DFT (r2SCAN) run on D019 Ti3Al finished: interband ε2 (3 eV) = 16, interband ε2 (5 eV) = 6.8
DFT (r2SCAN) run on Sr2Pd3PtSb4 (space group P-4m2) finished: interband ε2 (0.5 eV) = 91, interband ε2 (0.75 eV) = 46, interband ε2 (1 eV) = 30, interband ε2 (1.25 eV) = 21, interband ε2 (1.5 eV) = 14, interband ε2 (2 eV) = 7.8
DFT (r2SCAN) run on Cu5Au5Zn2 (space group C2/m) finished: interband ε2 (3 eV) = 7.5, interband ε2 (5 eV) = 4.9
DFT (r2SCAN) run on Ba3Ga5 (space group P6_3/mmc) finished: interband ε2 (3 eV) = 16, interband ε2 (5 eV) = 4.3
DFT (r2SCAN) run on Hf2GaBi3 (space group P-4m2) finished: interband ε2 (3 eV) = 22, interband ε2 (5 eV) = 11
DFT (r2SCAN) run on Ca3Ni4In7 (space group C2/m) finished: interband ε2 (0.5 eV) = 94, interband ε2 (0.75 eV) = 59, interband ε2 (1 eV) = 42, interband ε2 (1.25 eV) = 31, interband ε2 (1.5 eV) = 25, interband ε2 (2 eV) = 17
DFT (r2SCAN) run on ScRhGa2 (space group Cmcm) finished: interband ε2 (3 eV) = 13, interband ε2 (5 eV) = 9.1
DFT (r2SCAN) run on Ti6PtC4 (space group Cmcm) finished: interband ε2 (3 eV) = 15, interband ε2 (5 eV) = 11